{"formula": "clean molybdenum (110) surface", "case": "trimethoxy(phenyl)silane adsorbed, slab cell with a surface area of 1.12 nm²", "xc": "r²SCAN+rVV10", "remark": "crowded by its periodic images", "shift in the slab cell's dipole moment caused by adsorption (positive end towards vacuum counted as positive) [e Å]": 1.01, "work-function shift on adsorption [eV]": -1.68, "adsorption-energy ZPE correction [eV]": -0.10, "entropy change on adsorption (harmonic approximation, 250 °C, 1 bar) [J/(mol K)]": -252}
{"formula": "clean a-Al2O3 surface", "case": "aniline adsorbed, slab cell with a surface area of 1.11 nm²", "xc": "r²SCAN+rVV10", "remark": "one patch of a glass that a learned potential made", "shift in the slab cell's dipole moment caused by adsorption (positive end towards vacuum counted as positive) [e Å]": 0.77, "adsorption-energy ZPE correction [eV]": 0.09, "entropy change on adsorption (harmonic approximation, 250 °C, 1 bar) [J/(mol K)]": -189}
{"formula": "amorphous Si3N4 with 4.3 NH2 and 4.3 NH per 100 Å² of surface", "case": "butanethiol adsorbed, slab cell with a surface area of 1.16 nm²", "xc": "r²SCAN+rVV10", "remark": "one patch of a glass that a learned potential made; the slab has a lower form", "shift in the slab cell's dipole moment caused by adsorption (positive end towards vacuum counted as positive) [e Å]": -0.15, "adsorption-energy ZPE correction [eV]": 0.04, "entropy change on adsorption (harmonic approximation, 250 °C, 1 bar) [J/(mol K)]": -176}
{"formula": "clean tungsten (110) surface", "case": "(dimethylamino)trimethylsilane adsorbed, slab cell with a surface area of 1.13 nm²", "xc": "r²SCAN+rVV10", "shift in the slab cell's dipole moment caused by adsorption (positive end towards vacuum counted as positive) [e Å]": 0.93, "work-function shift on adsorption [eV]": -1.49, "adsorption-energy ZPE correction [eV]": 0.00, "entropy change on adsorption (harmonic approximation, 250 °C, 1 bar) [J/(mol K)]": -209}
{"formula": "methylated a-SiO2 (SiOCH model, 2.8 Si-CH3/nm², 1.4 OH/nm²) after the reaction O-H* + WF6 → O-WF5* + HF", "case": "H2 adsorbed, slab cell with a surface area of 1.45 nm²", "xc": "r²SCAN+rVV10", "remark": "one patch of a glass that a learned potential made; the slab may have a lower form", "shift in the slab cell's dipole moment caused by adsorption (positive end towards vacuum counted as positive) [e Å]": 0.00, "adsorption-energy ZPE correction [eV]": 0.04, "entropy change on adsorption (harmonic approximation, 250 °C, 1 bar) [J/(mol K)]": -65}
{"formula": "Cu2O(100) with 5.6 bridging OH per nm² (a model of copper's native oxide)", "case": "trimethoxy(propyl)silane adsorbed, 1.43 nm² cell", "xc": "r²SCAN+rVV10", "shift in the slab cell's dipole moment caused by adsorption (positive end towards vacuum counted as positive) [e Å]": 0.36, "adsorption-energy ZPE correction [eV]": 0.05, "entropy change on adsorption (harmonic approximation, 250 °C, 1 bar) [J/(mol K)]": -218}
{"formula": "a-TiO2 with an OH site density of 4.1 sites/nm²", "case": "bis(2,4-dimethylpentadienyl)ruthenium adsorbed, slab cell with a surface area of 1.46 nm²", "xc": "r²SCAN+rVV10", "remark": "one patch of a glass that a learned potential made", "shift in the slab cell's dipole moment caused by adsorption (positive end towards vacuum counted as positive) [e Å]": 0.60, "adsorption-energy ZPE correction [eV]": 0.05, "entropy change on adsorption (harmonic approximation, 250 °C, 1 bar) [J/(mol K)]": -188}
{"formula": "a-HfO2 with an OH site density of 6.7 sites/nm²", "case": "H2 adsorbed on a full inhibitor layer of 3-hexyne (bound by hexyne + H* → C6H11*; 2.5 per nm²), slab cell with a surface area of 1.19 nm²", "xc": "r²SCAN+rVV10", "remark": "one patch of a glass that a learned potential made", "shift in the slab cell's dipole moment caused by adsorption (positive end towards vacuum counted as positive) [e Å]": -0.01, "adsorption-energy ZPE correction [eV]": 0.08, "entropy change on adsorption (harmonic approximation, 250 °C, 1 bar) [J/(mol K)]": -91}
{"formula": "Si0.5Ge0.5(100)-(2×1), with one Cl on each dimer atom", "case": "SiH2Cl2 adsorbed, 1.22 nm² cell", "xc": "r²SCAN+rVV10", "remark": "one random arrangement of the alloy", "shift in the slab cell's dipole moment caused by adsorption (positive end towards vacuum counted as positive) [e Å]": 0.14, "adsorption-energy ZPE correction [eV]": 0.01, "entropy change on adsorption (harmonic approximation, 250 °C, 1 bar) [J/(mol K)]": -141}
{"formula": "a-Si2N2O with NH2, OH and NH surface densities of 1.7, 3.4 and 3.4 nm⁻²", "case": "MoCl5 adsorbed, slab cell with a surface area of 1.18 nm²", "xc": "r²SCAN+rVV10", "remark": "includes a surface proton's move; one patch of a glass that a learned potential made; the slab has a lower form", "shift in the slab cell's dipole moment caused by adsorption (positive end towards vacuum counted as positive) [e Å]": -0.66, "adsorption-energy ZPE correction [eV]": 0.06}
{"formula": "TiN(111) covered by a complete O layer continuing the N sublattice, with H on one third of the O atoms", "case": "pentakis(dimethylamido)tantalum adsorbed, slab cell with a surface area of 0.93 nm²", "xc": "r²SCAN+rVV10", "shift in the slab cell's dipole moment caused by adsorption (positive end towards vacuum counted as positive) [e Å]": 0.30, "work-function shift on adsorption [eV]": -0.58, "adsorption-energy ZPE correction [eV]": 0.05, "entropy change on adsorption (harmonic approximation, 250 °C, 1 bar) [J/(mol K)]": -215}
{"formula": "Ru(0001) surface covered by a quarter monolayer of oxygen on hcp sites in a (2×2) pattern", "case": "MoO2Cl2 adsorbed, slab cell with a surface area of 1.01 nm²", "xc": "r²SCAN+rVV10", "shift in the slab cell's dipole moment caused by adsorption (positive end towards vacuum counted as positive) [e Å]": -0.24, "work-function shift on adsorption [eV]": 0.42, "adsorption-energy ZPE correction [eV]": -0.01, "entropy change on adsorption (harmonic approximation, 250 °C, 1 bar) [J/(mol K)]": -188}